First-principles data

Q: What does PBEsol give for rubidium potassium scandium sulfide (RbKSc2S4) (P-6m2)?
A: The formation energy is -1.81 eV/atom.

Task: estimate the r2SCAN result for the Ru-Au-Zn compound RuAuZn2 (P4/mmm).
Answer: density of states within about 0.2 eV of the Fermi level 0.358 states/eV per atom, mean Fermi velocity 5.714 10⁵ m/s, Drude plasma energy (mean over directions) 5.120 eV, Drude plasma energy (in the basal plane) 5.568 eV, Drude plasma energy (along c) 4.079 eV and resistivity times mean free path, ρλ (mean over directions) 12.15 10⁻¹⁶ Ω m²

Q: What does r2SCAN give for Lu2O2Se (P-3m1)?
A: The lowest optical phonon at the zone centre (negative if imaginary) is 102.5 cm⁻¹, the mean electronic relative permittivity is 5.250, the long-wavelength refractive index (mean over directions) is 2.291 and the birefringence (extraordinary less ordinary index) is -0.007.

Task: estimate the r2SCAN result for the Fe-Sn compound FeSn2 (I4/mcm) (remark: not the ground state).
Answer: density of states within about 0.4 eV of the Fermi level 0.493 states/eV per atom, spin polarisation near the Fermi level -17.59 % and largest spin moment on one atom 2.468 μB
In experiments on FeSn2 (I4/mcm), the ordered moment is 1.6 μB (tetragonal, for Fe, neutron diffraction).

Task: estimate the evGW0@PBEsol result for ZnAl2SiN4 (I-42m).
Answer: calculated band gap 4.76 eV

Task: estimate the HSEsol result for Ga6P3SbAs2 (Cm).
Answer: calculated smallest direct gap 0.937 eV

Task: estimate the LDA result for CaRu2S2O4 (C2) (remark: doubtful: it includes the strain energy of another functional's geometry).
Answer: formation energy -1.37 eV/atom

Q: What does PBEsol give for the Hf-Nb-Mo compound HfNbMo2 (Fm-3m)?
A: The bulk modulus is 201 GPa.

Q: What does r2SCAN give for Al2GeTe (I-42d) ([100], [001] shear strain component = +0.75%)?
A: The mean distance to the nearest neighbour is 2.522 Å, the shortest distance from Al to its first shell of neighbours is 2.448 Å and the longest distance from Al to its first shell of neighbours is 2.752 Å.

Task: estimate the PBEsol result for Y3MoO6 (R-3).
Answer: calculated band gap 0.82 eV

Q: What does LDA give for cadmium gallium selenide (CdGa2Se2) (R-3m)?
A: The mean electron effective mass is 0.12 m_e.

Task: estimate the r2SCAN result for CaBiAsO6 (P312) (-1% biaxial strain in the (11-20) plane) (remark: without LO-TO splitting).
Answer: highest zone-center phonon frequency 670 cm-1